Calculated properties

[BLYP] AlCu₃S₄ in #121 (remark: doubtful: the average over energy may be far from the value at the Fermi level itself, and can even change the other way): density of states within about 0.2 eV of the Fermi level = 0.693 states/eV per atom
[DFT-PBEsol] InCo2AsP in Fmm2: density of states within about 0.2 eV of the Fermi level = 0.664 states/eV per atom